Within hybrid DFT (HSE06), interstitial Nb (Nb_i) in Si (elemental silicon) (in its lowest form at each charge) is found to have a lowest principal value of the force dipole tensor at defect charge q = 0 (positive when it dilates the crystal) of 3.9 eV, an intermediate eigenvalue of the elastic dipole tensor in charge state 0 (positive for lattice expansion) of 3.9 eV and a maximum eigenvalue of the elastic dipole tensor Pij for q = 0 (positive = expansive) of 5.4 eV.
A (301)-oriented surface of cubic Rh (elemental rhodium) in Fm-3m (unreconstructed, vicinal to (100)) was studied in LDA on rescaled PBEsol geometries (remark: not checked against measurements), where its WF equals 5.1 eV. When Rh (Fm-3m) is measured, the work function is 4.9 eV (polycrystal, Richardson fit with A = 100, thermionic emission).
gaseous Fe(CO)3⁻ (doublet, anion of: tricarbonyliron) was studied in r2SCAN-D4//ωB97X-D3(BJ) (remark: a ground state's spin is unsure), where its quartet-state electronic energy with respect to the doublet state equals 0.40 eV.
The etch step (*N)3Si(OH) + H2O(g) → (*N)2Si(OH)2 + *NH (H2O breaking the Si-N back bond) on β-Si3N4(10-10) with 4.5 × 10¹⁴ NH2/cm² and 4.5 × 10¹⁴ NH/cm² (1.32 nm² cell) was studied in r2SCAN+rVV10, where its E_HOMO (slab, before reaction, vs. vacuum) equals -4.98 eV and its LUMO level of the slab before the etch step (E_vac = 0) equals -0.76 eV.
Within scalar-relativistic r2SCAN, the titanium–copper neutral-atom pair in isolation (lowest electronic state found, spin-unrestricted) is found to have a net number of unpaired electrons at 0.5 Å of 1, a net number of unpaired electrons at 0.6 Å of 3, a net number of unpaired electrons at 0.7 Å of 3, a net number of unpaired electrons at 0.8 Å of 3, a net number of unpaired electrons at 0.9 Å of 3 and a net number of unpaired electrons at 1 Å of 3.
Within transition-state theory on optB88-vdW//r2SCAN+rVV10, MoCl5 adsorbed on a full inhibitor layer of 1,3-dimethylimidazol-2-ylidene (bound by IMe → C5H7N2* + ½ H2; 2.6 per nm²), less one molecule per cell, on bare Mo(110) slab (1.54 nm² cell, gas at 10 Pa) (remark: not checked against measurements; with estimated vibrations) is found to have a base-10 logarithm of the equilibrium fractional coverage of the intact adsorbate at 400 °C, without reactions of 0.0.
A surface Ti atom (bonded to 7 Si, and to Cl of the adsorbate; level with the adsorbate-free surface's top heavy atom) beside adsorbed atomic Cl on pristine C54 TiSi2(001) (coverage 0.64 per nm²) was studied in r2SCAN+rVV10 (remark: the thin slab distorts; the surface is metastable, as it has a lower form; includes a rearrangement of the slab; a bond of the surface opens), where its distance from Ti to its nearest bonded Si neighbour equals 2.56 Å, its longest Ti-Si bond distance equals 2.89 Å and its Ti–Cl(ads) bond length equals 2.54 Å.
Within r2SCAN+rVV10, Ca-doped polar orthorhombic Hf0.5Zr0.5O2 (Pca2₁) with Ca on 6.25% of cation sites and charge-compensating vacancies on 3.12% of O sites (stress-free, one quasi-random Hf15Zr15Ca2O62 cell) is found to have an average effective coordination number of Ca of 5.9, a mean Ca bond length of 2.309 Å, an average effective coordination number of Hf of 6.6, a mean Hf bond length of 2.125 Å, an average effective coordination number of Zr of 6.5 and a mean Zr bond length of 2.138 Å.
Within RPBE ΔSCF on r2SCAN+rVV10 geometries, an N atom (bonded to 2 C and Si, and to Ru of the surface; one of 2 alike) of intact adsorbed SiMe2(NMe2)2 on bare Ru(0001) (coverage 0.99 per nm²) (remark: not checked against measurements) is found to have a vacuum-referenced N 1s binding-energy shift (work function of the adsorbate-free surface added) vs. gas-phase SiMe2(NMe2)2 (N bonded to 2 C and Si) of 0.97 eV.
the reaction Al(N(CH3)2)3* + TiCpCl3* → Al(N(CH3)2)3Cl* + TiCpCl2* on Al-terminated Al3Ti(110) was studied in optB88-vdW//rev-vdW-DF2 (remark: the same calculation in rev-vdW-DF2 missed its lab check), where its activation energy relative to the separately adsorbed reactants equals 0.93 eV.
A vacancy of Si in alpha-quartz SiO2 in P3221 (charge -3, spin 1/2, about C1 symmetry, nucleus: O with 2 Si at 1.61 to 1.62 Å, part of the defect, 3.55 Å from the atom with the most spin) was studied in hybrid DFT (HSE06) (remark: HSE06, which gave the structure, may spread the hole too far), where its ¹⁷O HFC principal value Aii (lowest in magnitude) equals -0.25 MHz, its ¹⁷O A-tensor eigenvalue of intermediate magnitude equals 0.26 MHz, its largest-magnitude principal value of the ¹⁷O hyperfine tensor equals 0.31 MHz and its core-polarisation term of the isotropic ¹⁷O HFCC equals -0.02 MHz.
Within DFT (r2SCAN), a Li-on-Ga substitution complexed with interstitial H (Li_Ga–H_i) in beta-gallium sesquioxide (charge +1, at a 4-fold site of Ga, Cs symmetry, atom: the defect's H, with 1 O as neighbours) (remark: further local modes may be missing) is found to have a largest eigenvalue of the on-site force-constant matrix (all other atoms held fixed) of 46.7 eV/Å², an intermediate principal value of the onsite force-constant tensor Φii (all other atoms clamped) of 2.66 eV/Å², an on-site IFC (softest axis, other atoms fixed) of 1.74 eV/Å² and a harmonic ZPE(H) − ZPE(D) of 89 meV.
Within r2SCAN-D4/SMD//B3LYP-D4 with 12 explicit outer waters, the aqueous equilibrium [SiO(OH)3]⁻ + C6H6O2 ⇌ [Si(C6H4O2)(OH)3]⁻ + H2O (ligand, in any protonation state: catecholate) (remark: not checked against measurements, and ωB97M-V/SMD's mean absolute error on binding constants is 1.8 log units) is found to have a log_10 K (25 °C) of -0.5.
Within hybrid DFT (HSE06), As on Zr's site in monoclinic ZrO2 in P21/c (in its lowest form at each charge) (remark: not checked against measurements) is found to have a lowest of the three principal elastic dipole components, charge -1, Fermi level pinned to the VBM (positive = lattice dilation) of 3.7 eV, an elastic dipole P_mid (intermediate eigenvalue, positive for outward expansion of the crystal), charge -1, EF = VBM of 4.9 eV and a largest eigenvalue of the defect force-dipole tensor at charge -1, with the Fermi level at the valence band edge (positive when the defect expands the lattice) of 11.0 eV.
Interstitial Hf in monoclinic HfO2 in P21/c (net spin 1 μB at charge +1 and 0 μB at charge 0, in a metastable form at charge +1) was studied in HISS (remark: this method missed its lab check), where its (+/0) defect level above the top of the valence band equals 5.43 eV and its (+/0) defect level below the bottom of the conduction band equals 1.14 eV.
An O atom (bonded to 1 In, 1 Ga and 1 Zn; 2.78 Å from the defect) at an O vacancy holding two H (charge 0; as two H on metals; the missing O was bonded to 2 In, 1 Ga and 1 Zn; nearest metals In at 1.8 Å, Ga at 2.1 Å, Zn at 2.4 Å, In at 2.4 Å and In at 3.4 Å) in amorphous In-Ga-Zn oxide (In:Ga:Zn = 2:3:1) was studied in LAK on r2SCAN geometries (remark: such values missed their lab check; a learned potential made the glass), where its ¹⁷O QCC (C_Q) equals 5.26 MHz.